With r2SCAN molecular dynamics, we obtain for the recoil ejection of Ru from the surface of bare Ru(10-10) (kick 50° from the outward normal at a random open azimuth to the Ru atom, which has 8 Ru-Ru bonds to the surface and is outermost, 0.92 nm² cell at 0 K, one trajectory after a recoil of 17.2 eV) a force pulling the Ru atom back toward the surface at 14.08 fs of 0.79 eV/Å, a force pulling the Ru atom back toward the surface at 29.16 fs of 0.15 eV/Å, a force pulling the Ru atom back toward the surface at 42.95 fs of 2.11 eV/Å, a force pulling the Ru atom back toward the surface at 58.91 fs of 3.07 eV/Å, a force pulling the Ru atom back toward the surface at 77.38 fs of 2.66 eV/Å and a force pulling the Ru atom back toward the surface at 100.45 fs of 2.21 eV/Å.